crystal; symmetry; case; method; remark; result
Y3ScAl4; Im-3m; -; HSE03; -; density of states within about 0.4 eV of the Fermi level 0.357 states/eV per atom
Y3PdAuAgIn3; P3; neutral In-on-Y antisite, 27-atom cell; GAM; -; density of states within about 0.4 eV of the Fermi level 0.508 states/eV per atom
Ni2InTe; Pbcm; -; r²SCAN; -; density of states within about 0.4 eV of the Fermi level 0.577 states/eV per atom
RbEuS2; R-3m; arsenic incorporated on the sulfur sublattice, 1 in 14; HISS; doubtful: the run may have ended in a false, metastable or unconverged electronic or spin state; "density of states within about 0.4 eV of the Fermi level 0.102 states/eV per atom; spin polarisation near the Fermi level 99.88 %"
VCrFe2; F-43m; -; r²SCAN; doubtful; "density of states within about 0.4 eV of the Fermi level 0.833 states/eV per atom; spin polarisation near the Fermi level 49.62 %; largest spin moment on one atom 2.522 μB"
Nb11W; Immm; -; HSE06; -; density of states within about 0.4 eV of the Fermi level 1.103 states/eV per atom
Ca2Pt3InAl4; P-4m2; Zn substituting for In, 1 in 4; BEEF-vdW; -; density of states within about 0.4 eV of the Fermi level 0.486 states/eV per atom
Y3CuAl3Ge2; P31m; neutral missing yttrium atom, 27-atom cell; r²SCAN; -; density of states within about 0.4 eV of the Fermi level 0.392 states/eV per atom